Simulation summary

formula; space group; system; method; remark; electron affinity χ [eV]
AlCdCl4; P-1, triclinic; free-standing 2D crystal, 2 layers; rev-vdW-DF2; -; 3.80
AsRhZr (110); F-43m, cubic; 8.5 Å film; WC; -; 3.58
FeGeOSe; Pca21, orthorhombic; free-standing 2D crystal, 2 layers; r²SCAN+rVV10; "not the ground state; doubtful: the cells may differ in a second way, such as a distortion that only some of them made, so their differences needn't come from the stated change"; 4.23
HKSn (010); P21/m, monoclinic; 9.2 Å film; sX-LDA; -; 2.89
orthorhombic yttrium nickelate (001); -; 7.7 Å film; DFT (PBEsol); -; 5.41
SrCaZnAs2; Cmc21; (110) surface, 8.2 Å film; r2SCAN meta-GGA; -; 1.85
AsBaBiCaCd (100); Cmc21, orthorhombic; 4.6 Å film; DFT (PBEsol); -; 2.08
AuI3Na (100); C2/m, monoclinic; 11.0 Å film; r2SCAN meta-GGA; -; 5.28
orthorhombic inverse perovskite OSiSr3 (001); -; 14.1 Å film; DFT (PBEsol); -; 1.66
FrLuS2; -; (11-20) thin film, about 8 Å thick (on the ordered crystal's own axes), with Cs for the outermost Fr; HISS; -; 1.43
ordered Zr0.75Ti0.25S2; R-3m, rhombohedral; free-standing 2D crystal, 2 layers; HSE12s; -; 5.52
In2S3Si; P-1, triclinic; free-standing 2D crystal, 2 layers; HISS; -; 2.74
O6PtSrTe (11-20); P312, trigonal; 7.9 Å film; DFT (PBEsol); -; 5.40
ordered CdS0.2Te0.8 (100); Imm2, orthorhombic; 6.7 Å film; WC; -; 3.84
Ga3In3STe5; Cm, monoclinic; free-standing 2D crystal, 2 layers; SOGGA; doubtful; 4.01
Cs3Au2Br; P4/mmm; (110) surface, 11.9 Å film; r2SCAN meta-GGA; -; 1.68
Cs2PbCl2Br2; I4/mmm; (001) surface, 8.9 Å film; HISS+SOC; -; 3.11
ordered Mg0.5Hg0.5Te (110); I-42d, tetragonal; 11.4 Å film; N12; -; 3.71
scheelite-type YVO4; I41/a; (101) surface, 4.6 Å film; HSE06 hybrid DFT; -; 2.78
molybdenum(VI) dichloride dioxide (MoO2Cl2); -; free-standing 2D crystal; HSEsol; -; 5.46
AsGaRa (11-20); P3m1, trigonal; 6.5 Å film; HISS; -; 2.46
potassium trisulfide (K2S3); Cmc21, orthorhombic; (100) surface plane, 7.2 Å film; HSE06 hybrid DFT; -; 2.38
AlGaSe4Sr (101); P4/nbm, tetragonal; 12.0 Å film; PBEsol+D3; -; 3.65
CoLaN3 (100); P-1, triclinic; 4.0 Å film; r2SCAN meta-GGA; -; 2.52